First-principles data

We ran SG4 on a Cd atom occupying an Ag lattice site (CdAg) (site 3 of 3) in monoclinic Ag₂Cu (C2/m, monoclinic) (1-in-24 replacement) and found that its density of electronic states g(E) within roughly 0.4 eV on either side of the Fermi level is 0.287 states/eV per atom. When a neutral Li-site vacancy (VLi) in tetragonal KLi₂F₃ (I4/mmm, tetragonal) (54-atom simulation cell, with respect to the elemental phases) is calculated with WC (remark: doubtful: it includes the strain energy of another functional's geometry), the defect formation enthalpy ΔHf is 6.4 eV. When monoclinic BaCoTe₂O₈ (100) (C2/m, monoclinic) (4.2 Å thin film) is calculated with HISS, the magnetic moment is 0.2 μB per atom. When a neutral Ga-on-Sn antisite (GaSn) (site 2 of 3) in tetragonal Sr₂Mg₃GaSn₄ (P-4m2, tetragonal) (calculated in a cell of 30 atoms) is calculated with MGGAC (remark: doubtful), the density of electronic states g(E) within roughly 0.4 eV on either side of the Fermi level is 0.217 states/eV per atom. When a Te atom occupying an As lattice site (TeAs) (site 3 of 3) in monoclinic Al₇N₂As₅ (Cm, monoclinic) (1-in-10 replacement) is calculated with r2SCAN, the substitutional energy is 0.9 eV. When tetragonal CaGe₃ (100) (I4/mmm, tetragonal) (7.6 Å thin film) is calculated with vdW-DF3-opt1, the density of electronic states g(E) within roughly 0.2 eV on either side of the Fermi level is 0.418 states/eV per atom. When a Ge atom occupying a Sn lattice site (GeSn) (site 4 of 4) in monoclinic Ag₉Cu₃Sn₄ (Pm, monoclinic) (1-in-8 replacement) is calculated with r2SCAN+SOC (remark: doubtful: it includes the strain energy of another functional's geometry), the substitutional energy is 0.4 eV. We ran WC on a (0001) surface slab of Ir (thickness ~13 Å, Pt replacing the outermost Ir atoms) and found that its density of electronic states g(E) within roughly 0.2 eV on either side of the Fermi level is 1.231 states/eV per atom. We ran HSE06 on the (010) surface of Sc3Si (Pnma) (12.6 Å film) (remark: doubtful: it includes the strain energy of another functional's geometry) and found that its specific surface energy is 1.5 J m-2. We ran r2SCAN+D4 on a two-dimensional crystal of monoclinic In₂Po₅ (C2/m, monoclinic) (2-layer slab) and found that its energy of cleavage is 0.3 J m-2. When tetragonal Pt₄Cu₃Sn (100) (I4/mmm, tetragonal) (4.0 Å thin film) is calculated with SevenNet-0 (machine-learned potential), the specific surface energy is 1.5 J m-2. We ran LDA on a Ta atom occupying a Zr lattice site (TaZr) in hexagonal Hf₆Zr₂Mn (P-62m, hexagonal) (1-in-6 replacement) (remark: doubtful: it includes the strain energy of another functional's geometry) and found that its substitutional energy is 0.3 eV.